First-principles data

Q: What does r²SCAN give for a (010)-oriented surface of Tm$_{2}$Ni$_{3}$Si$_{5}$ [Ibam, No. 72] (without spin polarization)?
A: The work function is 4.37 eV.

Q: What does LDA give for Sr$_{5}$Mg$_{24}$Ge$_{18}$ [Cmmm, No. 65]?
A: The magnetic moment is 0.00 Bohr magnetons per atom.